Simulation summary

Q: What does PBEsol on r2SCAN+rVV10 geometries give for an M-phase (P21/c) HfO₂ (111) film with 6 layers of metal ions and vacuum on both sides (adsorbate-free, 2 Y substituted for Hf and 1 O removed per 49 Å² cell, Y at the film center) (remark: not checked against measurements)?
A: The solution energy (taking up bixbyite Y2O3 and giving off monoclinic HfO2) is 0.700 eV per Y and the magnitude of the change on doping in the vacuum-level step is 0.22 eV.